| Compound | Symmetry | Case | Theory | Result |
|---|---|---|---|---|
| ZrPt2S2Te4 | No. 156 | +0.75% biaxial strain in the (0001) plane | r2SCAN+rVV10 | density of states within about 0.2 eV of the Fermi energy 0.409 states/eV per atom; strain energy 1.110 meV/atom; mean in-plane normal stress in the tension-positive convention 0.977 GPa |
| AlBAsSb | No. 160 | at 4 GPa | PBEsol | density of states within about 0.2 eV of the Fermi energy 0.311 states/eV per atom; mean Fermi speed 9.584 10⁵ m/s |
| CaGaP | No. 129 | - | PBEsol+D3(BJ) | density of states within about 0.2 eV of the Fermi energy 0.258 states/eV per atom |
| Sr2AgAuCu2Si4 | No. 21 | - | r2SCAN+rVV10 | density of states within about 0.2 eV of the Fermi energy 0.293 states/eV per atom |